Computed values

compound, system, theory, remark, ΔE_seg from a substitutional site in bulk NiSi₂ (negative = attractive) [eV]
substitutional Cu on Si sites at the Σ11 (113)[11̄0] symmetric tilt grain boundary of fluorite-type NiSi₂, "replacing Si at the most compressed boundary site, coverage of one solute atom per 0.72 nm²", r²SCAN, not checked against measurements, 0.53